Calculated properties

Task: estimate the r²SCAN+rVV10 result for the reaction AsH3(g) + H* → AsH2* + H2(g) (exchange with a surface group; the two bonds swap partners) at a surface Ge atom next to Si on hydrogen-covered silicon (001) 2×1 surface (in-plane supercell area 2.36 nm²).
Answer: d(As–Ge) at the TS (bond formed) 3.05 angstrom, transition-state interatomic distance of the H–H bond made in the reaction 0.89 angstrom, transition-state interatomic distance of the As–H bond broken in the reaction 1.90 angstrom, transition-state interatomic distance of the Ge–H bond broken in the reaction 1.94 angstrom and lower bound on ν_imag at the transition state 698 cm⁻¹

Q: What does r²SCAN+rVV10 give for the reaction AsH2C(CH3)3(g) → AsHC(CH3)3* + H* (dissociative adsorption) at two bonded surface atoms (bare Ge and bare Ge) on otherwise H-terminated Ge(110) (in-plane supercell area 1.36 nm²)?
A: The d(As–Ge) at the TS (bond formed) is 2.48 angstrom, the d(H–Ge) at the TS (bond formed) is 1.93 angstrom, the transition-state interatomic distance of the As–H bond broken in the reaction is 1.74 angstrom and the lower bound on ν_imag at the transition state is 663 cm⁻¹.